Calculated properties

[harmonic transition-state theory on RPBE//rev-vdW-DF2] reaction Hf(CH2)(CH3)Cp2* → Hf(CH3)Cp2* + CH2* on Si-terminated HfSi(210) (axes b < c < a): log10(k_f/s⁻¹) at 200 °C = 3.7, log10(k_f/s⁻¹) at 300 °C = 5.3, log10(k_f/s⁻¹) at 400 °C = 6.5, log10 of the reverse rate constant in s⁻¹ at 300 °C, per site at unit coverages = 5.9
[a collision-limit estimate on r2SCAN-D4//PBE0-D3(BJ)] gas-phase reaction Ti(vinyl)(OMe)3 → Ti(OMe)3 + vinyl (remark: not checked against measurements): maximum possible log10 k∞ at 200 °C, k∞ in s⁻¹ = -10.4, maximum possible log10 k∞ at 300 °C, k∞ in s⁻¹ = -5.2, maximum possible log10 k∞ at 400 °C, k∞ in s⁻¹ = -1.5
[HSE06 ΔSCF on r2SCAN geometries] glassy InGaZnO4, Zn atom (with a share of the trapped electrons; neighbours O at 1.94, 1.99 and 1.99 Å; nearest metal In at 2.58 Å; 2.2 Å from the defect) at an O vacancy with one H 2.7 Å away (charge -1; as H on metal; the missing O was bonded to 1 In and 3 Zn; the metals nearest to the vacant site are In at 1.4 Å, Zn at 2.2 Å, Zn at 2.4 Å, Zn at 3.0 Å and In at 3.2 Å) (remark: not checked against measurements; a learned potential made the glass; metals trap two of the electrons, and in HSE06 such forms are almost never as stable as charge +1; includes a lasting rearrangement of the glass; without the cell's charged background, about 0.2 eV higher per unit of positive charge): zinc 2p core-level binding energy minus its mean value in the film without defects = -0.58 eV
[G0W0@ωB97X-D3(BJ)//ωB97X-D3(BJ)] gaseous Hf(NCO)2, name: bis(isocyanato)hafnium (remark: not checked against measurements): electron binding energy of occupied level 7, numbered downward from the highest with degenerate levels taken together = 17.8 eV, electron binding energy of occupied level 8, numbered downward from the highest with degenerate levels taken together = 18.2 eV, electron binding energy of occupied level 9, numbered downward from the highest with degenerate levels taken together = 28.6 eV, electron binding energy of occupied level 10, numbered downward from the highest with degenerate levels taken together = 34.2 eV
[harmonic transition-state theory on rev-vdW-DF2] CF3CHO(ads) → CF3CO(ads) + H(ads) on the Ir(100) surface (remark: this method missed its lab check on barriers; no saddle was found on the path): log10 of the reverse rate constant in s⁻¹ at 300 °C, per site at unit coverages = 4.8, log10 of the reactive sticking coefficient at 300 °C = 0.0
[PBEsol on rescaled r2SCAN geometries] Al in Fm-3m, interstitial I, most stable site, I takes a site of Al and pushes that atom out, I next to 13 Al, host Al displaced off the lattice sites, I taken from HI with release of H2 (remark: not checked against measurements; the small cell strains the interstitial, raising its energy): solution energy without ZPE correction = 5.30 eV, zero-point-corrected dissolution energy (zero-point term from r²SCAN) = 5.31 eV
[r2SCAN+rVV10] amorphous As2Se3, one NH3 molecule, at one cell's lowest site, centred 2.97 Å from the nearest atom of the undisturbed glass, closest contact N to As 2.64 Å, at rest (remark: a learned potential made the glass): harmonic vibrational frequency of the guest's highest mode with the glass atoms frozen = 3540 cm-1, guest harm. vib. freq. (2nd highest, glass fixed) = 3520 cm-1, 3rd highest harmonic frequency of the guest (host atoms fixed) = 3400 cm-1, 4th highest harmonic frequency of the guest (host atoms fixed) = 1610 cm-1, 5th highest harmonic frequency of the guest (host atoms fixed) = 1600 cm-1, 6th highest harmonic frequency of the guest (host atoms fixed) = 1080 cm-1
[PBEsol on HSE06 geometries] wurtzite AlN in P63mc, complex formed by Al-site Zr and Al-site Zr, charge -1, spin 1/2, about Cs symmetry, nucleus: Al with 4 N at 1.80 to 1.92 Å, 3.2 Å from the atom with the most spin, mean of 2 alike (remark: the isotropic part lacks core polarization): isotropic hyperfine parameter a for ²⁷Al = 22.3 MHz, ²⁷Al dipolar hyperfine coupling b (A_∥ = a_iso + 2b) = 1.39 MHz
[DFT-r2SCAN] o-HfO2 in Pca21, complex formed by Hf-site Sc and a H interstitial, charge 0, C1 symmetry, local vibrational mode: the highest of 3, mainly a stretch of O-H: single-mode anharmonic fundamental ν_01 = 3448 cm-1, anharmonic first-overtone frequency = 6717 cm-1, anharmonic fundamental wavenumber with deuterium substituted for hydrogen = 2542 cm-1, anharmonicity-corrected H/D isotopic wavenumber ratio = 1.357, relative frequency shift due to anharmonicity Δν_anh/ν_harm = -4.8 %
[DFT-HSE06] monoclinic ZrO2 in P21/c, Zr-site Cd, spin state with total moment 1 μB for defect charge -1 and 0 μB for defect charge -2 (remark: one charge is never the lowest (negative U); such values missed their lab check): Franck–Condon relaxation energy in charge state -1 after a vertical transition from charge state -2 = 0.95 eV, HR factor, q = -1, starting at the q = -2 geometry = 24, energy of the effective phonon mode at charge -1, 1D configuration coordinate for the -1/-2 transition = 33 meV, Franck–Condon relaxation energy in charge state -2 after a vertical transition from charge state -1 = 1.34 eV, HR factor, q = -2, starting at the q = -1 geometry = 32, energy of the effective phonon mode at charge -2, 1D configuration coordinate for the -1/-2 transition = 36 meV
[optB88-vdW on rev-vdW-DF2 geometries] bare MgO(100), ordered monolayer of the amine C6H7N (R-NH2 → RNH2*, R = phenyl) (remark: this kind of calculation missed its lab check; at one density or more, not every molecule is bonded to the surface): packing density with the lowest energy per molecule among 3.25, 3.79 and 4.55 = 3.25 molecules/nm²
[HSE06 on r2SCAN geometries] amorphous indium gallium oxide with an atomic In:Ga ratio of 1:5, O atom (bonded to 1 In and 2 Ga at 1.82 to 2.18 Å), sample 6, generated by quenching, no defect introduced (remark: such values missed their lab check; a learned potential made the glass): nuclear quadrupole coupling constant C_Q of ¹⁷O = 5.57 MHz
[DD-r2SCAN + one-dimensional multiphonon theory with HSE06 coupling] alpha-quartz SiO2 in P3221, complex formed by Si-site C and O-site F, net spin moment: 1 μB for charge 0, 0 μB for charge -1, metastable defect configuration for charge -1 (remark: it has rearranged away from the named sites; such values missed their lab check badly, and real capture can be far faster): σ_n (direct multiphonon, 300 K, q = 0) = 6.3e-14 cm²
[DFT-PBEsol] magnesium adatom on copper (110) (remark: the same calculation in r2SCAN+rVV10 missed its lab check on metal adatoms): atomic adsorption energy with respect to the isolated atom (negative means binding) = -2.200 eV
[r2SCAN molecular dynamics] p(2×2) buckled-dimer model of the bare Si0.5Ge0.5(100) surface, one impact of a neutral 50 eV Ar atom, incident at 55° from the normal, on a line that passes 0.66 Å from Si 3.0 Å below the top and 1.91 Å from Si 1.8 Å below the top, slab at 0 K, at the moment of the greatest force on the projectile (remark: one trajectory, not a mean): force experienced by the projectile = 32.3 eV/Å, projectile distance to the closest silicon atom = 1.55 Å, depth of the incident particle beneath the highest host atom (negative when above) = 1.65 Å, projectile kinetic energy = 28.68 eV
[transition-state theory with Eckart tunneling on PW6B95-D3(BJ)//ωB97X-D3(BJ)] gas-phase abstraction Cu(hfac)(vtms) + CH3 → Cu(Si(CH2)(CH3)2(CHCH2))(hfac) + CH4, hfac: hexafluoroacetylacetonate, vtms: vinyltrimethylsilane, SiC5H12 (remark: not checked against measurements): log₁₀ of the rate coefficient in cm³ molecule⁻¹ s⁻¹ at 100 °C in the high-pressure limit = -17.8, log₁₀ of the rate coefficient in cm³ molecule⁻¹ s⁻¹ at 200 °C in the high-pressure limit = -17.1, log₁₀ of the rate coefficient in cm³ molecule⁻¹ s⁻¹ at 300 °C in the high-pressure limit = -16.6, log₁₀ of the rate coefficient in cm³ molecule⁻¹ s⁻¹ at 400 °C in the high-pressure limit = -16.1